Simulation summary

reaction Ru(C6H6)* → Ru(cyclo[CCHCHCHCHCH])* + H* on Ru(10-15); r²SCAN+rVV10//rev-vdW-DF2 (remark: the same calculation in rev-vdW-DF2 missed its lab check; the barrier may be too low, as DFT didn't follow the whole path); barrier height from the adsorbed reactant to the transition state 0.84 eV